Calculated properties

Crystal  Case  Method  Remark  out-of-plane IR intensity per cell [km/mol]
α-cristobalite SiO₂(101) surface with 4.9 single silanol groups per nm²  band of the torsion of OH bonded to Si (the 3rd highest in wavenumber of 3 such; one mode per cell) at the reacting site after the step Si-O-H* + HfCl4 → Si-O-HfCl3* + HCl (earlier: SiCl4 binds at O-H and loses Cl as HCl, then H2O replaces the grafted group's Cl with OH, releasing HCl (three times)), cell area 1.6 nm²  DFT-PBEsol  not checked against measurements; the product may have lower forms; less sure, as it couples to atoms that were held  2.1
β-Si₃N₄(0001) with 6.0 NH₂/nm² and 6.0 NH/nm²  band of the N-H stretch of weakly hydrogen-bonded NH bonded to two Si (one mode per cell) at the reacting site before the step N-HfCl3* + N2H4 → N-HfCl2(NHNH2)* + HCl (earlier: HfCl4 binds at N-H and loses Cl as HCl), cell area 1.5 nm²  rev-vdW-DF2  not checked against measurements  11
clean 2×1-reconstructed Si(001) surface  band of the rock of SiH3 bonded to C (mixed with the bend of SiH bonded to C and two Si; the higher in wavenumber of 2 such; one mode per cell) at the reacting site after the step SiH4(g) → SiH3* + H* (at the two atoms of one dimer (bare Si and bare C)), cell area 2.4 nm²  DFT-PBEsol  not checked against measurements; another conformer than in r2SCAN+rVV10; the product may have lower forms  0.9